Computed values

DFT-r2SCAN gives Zr diffusion along the coincidence interface of Ir(111) with O-terminated α-quartz SiO2(0001) (matched at 13:4 surface cells, rotated by 13.9°, SiO2 strained by -0.4% and -0.4%) (remark: this method missed its lab check; an idealized interface) a diffusion barrier of the Zr_IrV_Ir pair along [$\bar{1}$01] of 3.23 eV and a diffusion barrier of the Zr_IrV_Ir pair along [1$\bar{2}$1] of 3.23 eV.